Computed values

| crystal | space group | case | functional | remark | result | experimental value |
|---|---|---|---|---|---|---|
| Ag3Cu9Sn4 | Pm | +3% uniaxial strain along [001] | DFT (PBE) | doubtful | density of electronic states g(E) within roughly 0.4 eV on either side of the Fermi level 0.270 states/eV per atom; E_strain 2.659 meV atom⁻¹ | - |
| TiMoN | I41md | - | DFT (PBE) | - | density of electronic states g(E) within roughly 0.4 eV on either side of the Fermi level 0.749 states/eV per atom; ΔE relative to the I-4m2 configuration -12.48 meV atom⁻¹ | - |
| MgCr6Al2GaAs3 | P-6m2 | +0.5% (0001) biaxial strain | DFT (PBE) | - | density of electronic states g(E) within roughly 0.4 eV on either side of the Fermi level 0.731 states/eV per atom; E_strain 0.745 meV atom⁻¹; mean biaxial stress (tension positive) 1.752 GPa | - |
| SnCSi2Se8 | P3m1 | - | PBE+D3(BJ) | doubtful | density of electronic states g(E) within roughly 0.4 eV on either side of the Fermi level 0.591 states/eV per atom | - |
| Ti4Mo4C5 | Cm | -1% (010) biaxial strain | DFT (r2SCAN) | - | density of electronic states g(E) within roughly 0.4 eV on either side of the Fermi level 0.489 states/eV per atom; E_strain 3.638 meV atom⁻¹; mean biaxial stress (tension positive) -4.734 GPa | - |
| MnP-type NiSi | Pnma | - | DFT (LDA) | - | density of electronic states g(E) within roughly 0.4 eV on either side of the Fermi level 0.266 states/eV per atom | - |
| TiNiSi4 | P2/c | pressurized to 10 GPa | DFT (PBEsol) | - | density of electronic states g(E) within roughly 0.4 eV on either side of the Fermi level 0.343 states/eV per atom | - |
| HfZrV2S8 | P2/m | AFM, alternating (001) planes | PBE+D3(BJ) | - | density of electronic states g(E) within roughly 0.4 eV on either side of the Fermi level 0.508 states/eV per atom; maximum spin magnetic moment on a single atom 1.007 μ_B; energy difference E − E_FM (reference initialized as FM) 13.39 meV per V atom | - |
| CoCu4 | P-1 | - | DFT (PBEsol) | - | density of electronic states g(E) within roughly 0.4 eV on either side of the Fermi level 0.794 states/eV per atom; maximum spin magnetic moment on a single atom 1.433 μ_B | - |
| SrCa3Si8 | C222 | -3.6% uniaxial strain parallel to [010] | r2SCAN+D4 | - | density of electronic states g(E) within roughly 0.4 eV on either side of the Fermi level 0.279 states/eV per atom | - |
| CoNi | Fd-3m | - | BLYP | - | density of electronic states g(E) within roughly 0.4 eV on either side of the Fermi level 1.165 states/eV per atom; spin polarization near E_F -65.31 %; maximum spin magnetic moment on a single atom 1.569 μ_B | CoNi (Fm-3m): ordered moment = 1.8 μB (for Co, neutron diffraction) |
| Nb2WMoS8 | Pmm2 | (010) plane strained biaxially by +3%, remaining dimensions unchanged | DFT (LDA) | - | density of electronic states g(E) within roughly 0.4 eV on either side of the Fermi level 0.411 states/eV per atom | - |
| TiTa3O8 | P2/m | - | DFT (r2SCAN) | - | density of electronic states g(E) within roughly 0.4 eV on either side of the Fermi level 0.383 states/eV per atom; spin polarization near E_F 28.57 %; maximum spin magnetic moment on a single atom 0.427 μ_B | - |
| CoNi3Si8 | Pmmm | at 10 GPa | DFT (PBEsol) | doubtful | density of electronic states g(E) within roughly 0.4 eV on either side of the Fermi level 0.158 states/eV per atom | - |
| GaB5N3P3 | P3m1 | pressurized to 3 GPa | DFT (LDA) | - | density of electronic states g(E) within roughly 0.4 eV on either side of the Fermi level 0.102 states/eV per atom | - |
| Fe3Co4PtPd4 | Pmm2 | - | DFT (r2SCAN) | - | density of electronic states g(E) within roughly 0.4 eV on either side of the Fermi level 0.596 states/eV per atom; spin polarization near E_F -54.54 %; maximum spin magnetic moment on a single atom 3.269 μ_B | - |
| Ba2LaAg3O6 | P4/mmm | +1.5% (110) biaxial strain | DFT (PBEsol) | doubtful | density of electronic states g(E) within roughly 0.4 eV on either side of the Fermi level 0.136 states/eV per atom | - |
| ZrTa2C3 | P-3m1 | (0001) plane strained biaxially by +3.6%, remaining dimensions unchanged | LAK | - | density of electronic states g(E) within roughly 0.4 eV on either side of the Fermi level 0.269 states/eV per atom | - |
| NbTi3O8 | C2/m | - | DFT (PBE) | doubtful: the average over energy may be far from the value at the Fermi level itself, and can even change the other way | density of electronic states g(E) within roughly 0.4 eV on either side of the Fermi level 0.360 states/eV per atom; spin polarization near E_F 19.79 % | - |
| Co2Pd3Si10 | I4/mmm | - | AM05 | - | density of electronic states g(E) within roughly 0.4 eV on either side of the Fermi level 0.261 states/eV per atom | - |
| Si2CGe | P3m1 | uniaxial ε_[1-100] = +2.25%, ε_⊥ = 0 | GFN1-xTB (tight binding) | - | density of electronic states g(E) within roughly 0.4 eV on either side of the Fermi level 0.177 states/eV per atom | - |
| Ca3LaSi8 | P-4m2 | in the Ca3LaGe8 lattice | DFT (PBE) | doubtful | density of electronic states g(E) within roughly 0.4 eV on either side of the Fermi level 0.351 states/eV per atom | - |
| Hf3Si4C3Ge4 | R3m | - | DFT (r2SCAN) | - | density of electronic states g(E) within roughly 0.4 eV on either side of the Fermi level 0.376 states/eV per atom | - |
| alpha-SnO | P4/nmm | - | DFT (LDA) | - | density of electronic states g(E) within roughly 0.4 eV on either side of the Fermi level 0.055 states/eV per atom | - |